DFT results

r2SCAN+D3(BJ) gives HfTi2SnS8 (space group P3m1) (at 3 GPa) a conduction-band effective mass of 0.97 mₑ.
LMBJ gives K2MgCl2I2 (space group I4/mmm) a conduction-band effective mass of 0.61 mₑ.